Calculated properties

At the LDA on rescaled PBEsol geometries level, the non-close-packed step running along [1-100] on the (0001) surface of titanium (P6<sub>3</sub>/mmc, #194) (stepped (11-27) face without reconstruction, monolayer steps, 5.1 Å terrace width, two alternating step edges averaged) (remark: such dipoles came out smaller than the few measured ones) shows a step-edge dipole p<sub>step</sub> per unit cell along the step (positive if the work function drops) of 0.630 D.